Computed values

When the (100) surface of Pt4Ni3Ga (I4/mmm) (3.8 Å film) is calculated with HSE12s (remark: doubtful: the cells may be in different spin or electronic states, so their differences needn't come from the stated change), the E_vac − E_F is 4.89 eV.
When a (11-20)-cut slab of RbCrVCl6 (about 9 Å thick, with I for the outermost Cl) is calculated with HSE, the calculated energy band gap is 0.87 eV.
When neutral interstitial lithium (Li_{i}) in trigonal CaCoTeO6 (P312, #149) (27-atom cell) is calculated with WC, the density of states N(E) averaged over approximately E_F ± 0.4 eV is 0.443 states/eV per atom, the spin polarisation of the electronic states near the Fermi level is -57.46 %, the net spin magnetisation per cell is 1.996 Bohr magnetons and the highest spin magnetic moment among all atomic sites is 0.518 Bohr magnetons.
When HfTiIr4Ga2 (Cmmm) is calculated with r2SCAN+SOC, the mean atomic volume is 14.9 A^3/atom.
We ran mTASK on tetragonal magnesium boron nitride (P4/mmm, #123) and found that its calculated minimum direct energy gap is 1.940 eV.
When a (001)-oriented surface of tetragonal Ge4Si (I41/amd, #141) (14.0 Å film, hydrogen-capped) is calculated with GGA-PBEsol, the VBM depth below vacuum is 4.54 eV.
When orthorhombic Pd3In2Sb (Cmcm, #63) is calculated with GGA-PBEsol, the mean atomic volume is 19.8 A^3/atom.
We ran r²SCAN on a (111)-oriented surface of cubic Ca6Mg2N (Fm-3m, #225) (11.8 Å film) and found that its mean NN distance is 2.682 Å, its extent of the slab's atomic coordinates along the surface normal is 8.689 Å and its minimum atomic pair distance r_min is 2.380 Å.
We ran BLYP on rhombohedral La8Ir3 (R-3, #148) and found that its density of states N(E) averaged over approximately E_F ± 0.4 eV is 1.189 states/eV per atom.
When an ultrathin sheet of hexagonal Ga2TeSe (P63mc, #186) (3 layers) is calculated with HSE06+D3, the mean NN distance is 2.508 Å, the out-of-plane distance between the outermost atoms is 21.81 Å and the mean interlayer spacing ⟨d⟩ is 8.476 Å.
We ran r²SCAN on a neutral Cr vacancy in Nb2CrMn (P4/mmm) (32-atom cell) and found that its average outward relaxation of the first-neighbor shell around the defect is -0.054 Å and its largest displacement magnitude among host-lattice atoms is 0.054 Å.
We ran rev-vdW-DF2 on a neutral gold-site vacancy (VAu) (site 2 of 2) in monoclinic gold monoiodide (C2/m, #12) (32-atom cell, I-rich) (remark: doubtful: it includes the strain energy of another functional's geometry) and found that its E_form is -0.37 eV.
We ran GGA-PBEsol on a (0001)-oriented surface of hexagonal TbH3O3 (P63/m, #176) (3.5 Å film) and found that its surface energy is 0.31 J/m².
When neutral interstitial lithium (Li_{i}) in cubic Sc2CrH6 (Fm-3m, #225) (36-atom cell) is calculated with TASK, the calculated largest spacing between adjacent energy levels near the Fermi level is 0.885 eV and the calculated ε(lowest unoccupied) − ε(highest occupied) is 0.000 eV.
We ran r2SCAN+rVV10 on a neutral francium-site vacancy (VFr) in cubic FrRbMnF6 (F-43m, #216) (36-atom cell, from the pure elements) (remark: doubtful: it includes the strain energy of another functional's geometry) and found that its E_form is 7.34 eV.
We ran r²SCAN on rhombohedral Y2MnSnO6 (R3, #146) and found that its highest spin magnetic moment among all atomic sites is 4.315 Bohr magnetons.